Calculations on bis(acetylacetonato)dicarbonylruthenium adsorbed on a full inhibitor layer of acetic acid (bound by AcOH + OH* → C2H3O2* + H2O; 0.7 per nm²) on methylated a-SiO2 representing SiOCH, with surface densities of 2.8 nm⁻² for Si-CH3 and 1.4 nm⁻² for OH (1.45 nm² of surface per supercell) with r2SCAN+rVV10 (remark: not checked against measurements; crowded by its periodic images; one patch of a glass that a learned potential made; the slab may have a lower form) yield a molecular adsorption energy (negative if bound) of -0.95 eV.

With optB88-vdW//r2SCAN+rVV10, we obtain for HfCl4 adsorbed on a full inhibitor layer of aniline (bound by aniline → C6H6N* + ½ H2; 3.5 per nm²), less one molecule per cell, on O-precovered W(110) (θ = 0.5 ML, threefold hollows, 2×1 structure) (1.70 nm² of surface per supercell) (remark: not checked against measurements; the inhibitors move aside, over an unknown barrier) a molecular adsorption energy (negative if bound) of -0.88 eV.

Calculations on MoCl5 adsorbed on a full inhibitor layer of aniline (bound by aniline → C6H6N* + ½ H2; 3.9 per nm²), less one molecule per cell, on clean Cu(100) (1.01 nm² of surface per supercell) with optB88-vdW//r2SCAN+rVV10 (remark: not checked against measurements; the inhibitors move aside, over an unknown barrier) yield a molecular adsorption energy (negative if bound) of -3.21 eV.

With rev-vdW-DF2//r2SCAN+rVV10, we obtain for bis(ethylcyclopentadienyl)ruthenium adsorbed on TiN(111) slab with F adatoms filling all the positions that would continue the N sublattice (0.93 nm² of surface per supercell) (remark: not checked against measurements) a molecular adsorption energy (negative if bound) of -0.67 eV.